| Crystal | Method | Remark | Refractive index at 1550 nm |
|---|---|---|---|
| Ge28As41Te24Se7 glass | r2SCAN with HSE06's shift | a learned potential made the glass | 4.388 |
| Ge32As13Te55 glass | r2SCAN with HSE06's shift | a learned potential made the glass | 4.423 |